Calculated properties

Crystal & Space group & Functional & Mean atomic volume [Å3/atom] \\
\hline
orthorhombic Ga$_2$In$_2$BN$_5$ & Imm2 & r2SCAN & 11.6 \\
BaMgPd2Cd2 & P-3m1 & AM05 & 23.6 \\
rhombohedral Ti$_2$ZnGa$_3$ & R$\bar{3}$m & r²SCAN+SOC & 15.1 \\
rhombohedral MgSc$_2$SnO$_6$ & R3 & SCAN+rVV10 & 11.4 \\